An erbium substitutional on arsenic (Er_As) in Al₂Ga₂As₂O₉ (No. 55) (at the chemical potential limit most favorable to the defect) was studied in r2SCAN with HSE06 band edges, where its formation energy with Fermi level at valence band top (charge +1) equals 0.35 eV, its formation energy with Fermi level at valence band top (charge 0) equals 1.23 eV, its formation energy with Fermi level at valence band top (charge -1) equals 5.72 eV and its formation energy with Fermi level at valence band top (charge -2) equals 9.74 eV.
A lanthanum substitutional on silicon (La_Si) in disilicon dinitride oxide (No. 36) was studied in r2SCAN with HSE06 band edges (remark: further charges may be stable), where its unpaired electrons (charge 0) equals 1 and its unpaired electrons (charge -1) equals 0.00.
Within DFT (r2SCAN), a random mixed crystal of HfₓCr₁₋ₓN (x = 0.5) (No. 225) is found to have a formation energy of -1.30 eV per atom.
Within DFT (r2SCAN), the (100) surface of Er2Fe2Si2C (C2/m) (ending in Er over C and, on the other side, ending in Si over Fe) is found to have a mean surface energy of 2.08 J/m² and a mean tensile surface stress averaged over directions of 0.6 N/m.
The (0 1 0) surface of Al₈Ni₂Ca (No. 55) (outermost layer Al, subsurface CaAl) was studied in DFT (r2SCAN), where its outer atoms move out from slab middle (Al) equals -0.01 Å.
Within DFT (r2SCAN), the (1 0 1) surface of Sn₂AuPtBa (No. 129) (outermost layer 2 Ba, subsurface AuSn) is found to have a work function of 1.85 eV.
Within hybrid DFT (HSE06), the (3 1 0) surface of cubic lead titanate (outermost layer a half-occupied layer of O, subsurface PbTiO, from the bulk band edges) is found to have an electron affinity of 3.36 eV.
The silicon–vacancy complex (Si_Hf–V_O) in hafnium oxide (No. 29) was studied in DFT (r2SCAN), where its transition level above valence band (+2/+1) equals 3.21 eV, its transition level above valence band (+1/0) equals 3.57 eV, its transition level above valence band (0/-1) equals 3.86 eV, its transition level above valence band (-1/-2) equals 4.22 eV, its transition level above valence band (-2/-3) equals 4.37 eV and its transition level above valence band (-3/-4) equals 4.43 eV.
A random alloy of YN0.233S0.767 (Fm-3m) was studied in DFT (r2SCAN), where its formation energy equals -2.14 eV per atom.
Within r2SCAN+rVV10, CdPb₂O₂IBr (No. 8) is found to have a calculated least direct gap of 2.68 eV and a calculated band gap with spin-orbit coupling of 2.22 eV.
The (010) surface of YPdGa2 (Cmcm) (ending in Y over 2 Ga) was studied in DFT (r2SCAN), where its surface energy equals 1.22 J/m².
Cuᵢ diffusion in silicon (singly positive) was studied in CCSD(T) embedded in RPA+, where its migration barrier (in all three dimensions) equals 0.11 eV.